DFT results

We ran transition-state theory on HSE06-D3(BJ)//r²SCAN+rVV10 on MoCl5 adsorbed on a full inhibitor layer of (tert-butyl)(dimethylamino)dimethylsilane (bound by SiMe2(tBu)(NMe2) + H* → SiC6H15* + C2H7N; 2.1 per nm²), less one molecule per cell, on amorphous SiO2 with 4.1 OH/nm² (1.45 nm² periodic slab, gas held at 10 Pa) (remark: not checked against measurements; one patch of a glass that a learned potential made; the slab has a lower form; with estimated vibrations) and found that its log10 of the equilibrium fractional coverage by the intact molecule, ignoring reactions (400 °C) is -7.2.

We ran transition-state theory on r²SCAN+rVV10 on HfCl4 adsorbed on a full inhibitor layer of bis(dimethylamino)dimethylsilane (bound by SiMe2(NMe2)2 + H* → SiC4H12N* + C2H7N; 2.0 per nm²), less one molecule per cell, on (0001) surface of β-Si3N4 with 6.0 OH and 6.0 NH groups per square nanometre (1.50 nm² periodic slab, gas held at 10 Pa) (remark: not checked against measurements; the slab has a lower form; with estimated vibrations) and found that its log10 of the equilibrium fractional coverage by the intact molecule, ignoring reactions (250 °C) is 0.0.